First-principles data

formula; space group; case; functional; remark; result
orthorhombic AlGa3In2Sb6; Pmm2; -; DFT (PBEsol); -; "lattice parameter along the a axis 4.423 Å; unit-cell parameter b 13.30 Å; c-axis length 6.259 Å; density 5.396 g cm⁻³; avg. NN distance rNN 2.686 Å; shortest In–neighbor distance in the first coordination shell 2.793 Å"
hexagonal NbP2Ta; P-6m2; at a pressure of 8 GPa; r2SCAN meta-GGA; -; relative change in volume ΔV/V0 -3.709 %
tetragonal HfO6RuSr2; I4/m; -; DFT (PBE); -; "N(E) within ~0.4 eV of EF 0.292 states/eV per atom; spin polarisation near the Fermi level -73.81 %; largest on-site spin moment 1.401 μB"
trigonal LaLuO3 (lanthanum lutetium oxide); P3m1; -1.2% (0001) biaxial strain; DFT (PBE); -; "elastic strain energy 3.729 meV/atom; half-trace of the in-plane stress tensor (compression negative) -3.288 GPa"
HgCdSeTe; R3m; on the lattice of HgZnSeTe; DFT (PBEsol); -; "N(E) within ~0.2 eV of EF 0.435 states/eV per atom; mean Fermi velocity ⟨vF⟩ 6.199 10⁵ m/s"
hexagonal CuPt; P6_3/mmc; -; SevenNet-l3i5 (machine-learned potential); -; heat of formation -0.15 eV atom⁻¹
trigonal EuGeN2; P3m1; -; DFT (PBE); -; "density 6.488 g cm⁻³; avg. NN distance rNN 2.015 Å; lattice parameter along the a axis 3.553 Å; c-axis length 5.912 Å; mean bond length between the Ge site and its 4 nearest neighbours 2.051 Å"
cubic Laves phase HfW2; -; -; SCAN; doubtful: it includes the strain energy of another functional's geometry; heat of formation -0.16 eV atom⁻¹
tetragonal Al2NiRu; P4/mmm; +3% biaxial (001) strain at constant perpendicular cell length; PET-OMat-S (machine-learned potential); -; lowest q = 0 optical phonon frequency ν_opt (minus sign if imaginary) 137.5 cm-1
trigonal CoNiSe2; P-3m1; -1% (0001) biaxial strain; DFT (PBEsol); -; "lattice parameter along the a axis 3.577 Å; c-axis length 5.138 Å; density 8.039 g cm⁻³; avg. NN distance rNN 2.416 Å; shortest Co–neighbor distance in the first coordination shell 2.400 Å; maximum first-shell Co–neighbour separation r_max 2.569 Å"
SrCaTi2O6; P4/mmm; at 2.5 GPa; rigid-ion Morse (force field); -; V/N 11.6 Å3/atom
SSeZr; -; atomically thin sheet; HSEsol; -; calculated Eg (direct) 1.362 eV